Computed values

crystal  space group  functional  result  measured
insizwaite (PtBi$_{2}$)  -  PBEsol  density ρ 13.40 g/cm^3; average nearest-neighbor distance ⟨d$_{NN}$⟩ 2.778 angstrom; lattice constant a 6.723 angstrom; avg. NN distance at the Bi site (4 neighbors) 2.840 angstrom  density = 13.526 g/cm³ (pyrite, 298 K), a = 6.69 Å (α cP12)
Cu$_{2}$CdSiS$_{2}$Te$_{2}$  C2  HSE06  density ρ 5.178 g/cm^3; average nearest-neighbor distance ⟨d$_{NN}$⟩ 2.348 angstrom; lattice constant a 12.36 angstrom; cell length b 5.823 angstrom; unit-cell edge length c 5.809 angstrom; lattice angle β of the conventional cell 115.8 °  -
La$_{3}$Sb$_{2}$Te  P$\bar{3}$m1  r2SCAN  density ρ 6.229 g/cm^3; average nearest-neighbor distance ⟨d$_{NN}$⟩ 3.244 angstrom; lattice constant a 4.629 angstrom; unit-cell edge length c 11.32 angstrom; avg. NN distance at the La site (6 neighbors) 3.272 angstrom  -
Ba-Cu compound BaCu$_{2}$  Fd$\bar{3}$m  r2SCAN  density ρ 6.953 g/cm^3; average nearest-neighbor distance ⟨d$_{NN}$⟩ 2.978 angstrom; lattice constant a 7.964 angstrom; avg. NN distance at the Cu site (6 neighbors) 2.816 angstrom  -
chromium chloride (CrCl$_{3}$)  R$\bar{3}$c  r2SCAN  density ρ 3.196 g/cm^3; average nearest-neighbor distance ⟨d$_{NN}$⟩ 2.362 angstrom; lattice constant a 5.949 angstrom; unit-cell edge length c 16.11 angstrom; avg. NN distance at the Cr site (6 neighbors) 2.362 angstrom  CrCl3 (hexagonal): density = 2.87 g/cm³ (298 K)
calcium cadmium aluminum selenide (CaCd$_{2}$Al$_{2}$Se$_{6}$)  P1  r2SCAN  density ρ 4.131 g/cm^3; average nearest-neighbor distance ⟨d$_{NN}$⟩ 2.473 angstrom; lattice constant a 7.470 angstrom; cell length b 7.486 angstrom; unit-cell edge length c 7.745 angstrom; avg. NN distance at the Cd site (4 neighbors) 2.643 angstrom  -
lead zinc telluride (Pb$_{6}$ZnTe$_{7}$)  I4/mmm  HSE06  density ρ 7.820 g/cm^3; average nearest-neighbor distance ⟨d$_{NN}$⟩ 3.061 angstrom; lattice constant a 4.578 angstrom; unit-cell edge length c 44.62 angstrom; avg. NN distance at the Zn site (6 neighbors) 3.083 angstrom  -
Al$_{2}$In$_{2}$BiAsSb$_{2}$  Fmm2  r2SCAN  density ρ 5.423 g/cm^3; average nearest-neighbor distance ⟨d$_{NN}$⟩ 2.620 angstrom; lattice constant a 8.886 angstrom; cell length b 8.902 angstrom; unit-cell edge length c 12.56 angstrom; avg. NN distance at the Bi site (4 neighbors) 2.828 angstrom  -
Ag2Pb2BrCl5  Cm  PBEsol  density ρ 4.591 g/cm^3; average nearest-neighbor distance ⟨d$_{NN}$⟩ 2.660 angstrom; lattice constant a 11.21 angstrom; cell length b 8.638 angstrom; unit-cell edge length c 7.165 angstrom; lattice angle β of the conventional cell 112.4 °  -
Ca-Pt-Bi compound CaPt$_{5}$Bi$_{6}$  R32  PBEsol  density ρ 13.22 g/cm^3; average nearest-neighbor distance ⟨d$_{NN}$⟩ 2.775 angstrom; lattice constant a 6.509 angstrom; unit-cell edge length c 23.31 angstrom; mean Ca–neighbor distance (6 nearest neighbors) 3.203 angstrom; mean Pt–neighbor distance (6 nearest neighbors) 2.872 angstrom  -
Sn2Pt2S4Te3Se  Cm  r²SCAN+D3(BJ)  density ρ 6.722 g/cm^3; average nearest-neighbor distance ⟨d$_{NN}$⟩ 2.515 angstrom; lattice constant a 12.16 angstrom; cell length b 7.620 angstrom; unit-cell edge length c 8.478 angstrom; lattice angle β of the conventional cell 130.0 °  -
Al$_{2}$B$_{5}$N$_{6}$P  R3m  r2SCAN  density ρ 3.304 g/cm^3; average nearest-neighbor distance ⟨d$_{NN}$⟩ 1.629 angstrom; lattice constant a 2.825 angstrom; unit-cell edge length c 48.65 angstrom; avg. NN distance at the Al site (4 neighbors) 1.811 angstrom  -
MgGeSe$_{2}$  P6$_{3}$mc  r²SCAN+rVV10  density ρ 4.112 g/cm^3; average nearest-neighbor distance ⟨d$_{NN}$⟩ 2.583 angstrom; lattice constant a 4.003 angstrom; unit-cell edge length c 14.83 angstrom; average first-shell bond length around the Se site 2.597 angstrom  -
Ga$_{2}$AlBSb$_{4}$  P3m1  r2SCAN  density ρ 5.248 g/cm^3; average nearest-neighbor distance ⟨d$_{NN}$⟩ 2.519 angstrom; lattice constant a 4.174 angstrom; unit-cell edge length c 13.93 angstrom; average first-shell bond length around the Sb site 2.569 angstrom  -
BeMg₃S₂SeTe  Cm  r2SCAN  density ρ 3.090 g/cm^3; average nearest-neighbor distance ⟨d$_{NN}$⟩ 2.346 angstrom; lattice constant a 14.75 angstrom; cell length b 4.085 angstrom; unit-cell edge length c 7.044 angstrom; lattice angle β of the conventional cell 116.8 °  -
Ta3TiC2  Pm  r2SCAN  density ρ 12.50 g/cm^3; average nearest-neighbor distance ⟨d$_{NN}$⟩ 2.168 angstrom; lattice constant a 4.930 angstrom; cell length b 3.090 angstrom; unit-cell edge length c 5.361 angstrom; lattice angle β of the conventional cell 90.33 °  -
Ba-Ni-In compound BaNiIn  P$\bar{6}$m2  r2SCAN  density ρ 5.962 g/cm^3; average nearest-neighbor distance ⟨d$_{NN}$⟩ 2.924 angstrom; lattice constant a 4.490 angstrom; unit-cell edge length c 4.959 angstrom; avg. NN distance at the In site (3 neighbors) 2.592 angstrom  -
niobium tungsten oxide (NbWO$_{5}$)  Amm2  r2SCAN  density ρ 6.281 g/cm^3; average nearest-neighbor distance ⟨d$_{NN}$⟩ 1.911 angstrom; lattice constant a 3.824 angstrom; cell length b 3.788 angstrom; unit-cell edge length c 13.02 angstrom; avg. NN distance at the Nb site (6 neighbors) 2.008 angstrom  -
B2 CaO  -  r2SCAN  density ρ 3.807 g/cm^3; average nearest-neighbor distance ⟨d$_{NN}$⟩ 2.514 angstrom; lattice constant a 2.903 angstrom; smallest separation between any calcium atom and another atom 2.514 angstrom  CaO (Fm-3m): density = 3.32 g/cm³ (293 K, approximate)
lanthanum nickel silicide (La$_{2}$NiSi)  R3m  r2SCAN  density ρ 6.604 g/cm^3; average nearest-neighbor distance ⟨d$_{NN}$⟩ 2.712 angstrom; lattice constant a 4.231 angstrom; avg. NN distance at the Si site (3 neighbors) 2.457 angstrom  -
Mg$_{2}$ZnCdPt$_{2}$O$_{8}$  Imm2  r2SCAN  density ρ 7.617 g/cm^3; average nearest-neighbor distance ⟨d$_{NN}$⟩ 2.011 angstrom; lattice constant a 6.017 angstrom; cell length b 6.228 angstrom; unit-cell edge length c 8.664 angstrom; mean Zn–neighbor distance (4 nearest neighbors) 2.038 angstrom  -
Ir-Sn compound IrSn$_{2}$  I4/mcm  r2SCAN  density ρ 11.97 g/cm^3; average nearest-neighbor distance ⟨d$_{NN}$⟩ 2.815 angstrom; lattice constant a 6.447 angstrom; unit-cell edge length c 5.734 angstrom; smallest separation between any iridium atom and another atom 2.815 angstrom  -
cesium cadmium tin silicide (Cs$_{4}$Cd$_{2}$SnSi)  Amm2  HSE06  density ρ 4.185 g/cm^3; average nearest-neighbor distance ⟨d$_{NN}$⟩ 3.293 angstrom; lattice constant a 6.967 angstrom; cell length b 11.92 angstrom; unit-cell edge length c 8.629 angstrom; avg. NN distance at the Cd site (2 neighbors) 2.671 angstrom  -
Co$_{2}$SiGe$_{2}$  P$\bar{3}$m1  r2SCAN  density ρ 7.535 g/cm^3; average nearest-neighbor distance ⟨d$_{NN}$⟩ 2.388 angstrom; lattice constant a 3.925 angstrom; unit-cell edge length c 4.811 angstrom; avg. NN distance at the Si site (6 neighbors) 2.378 angstrom  -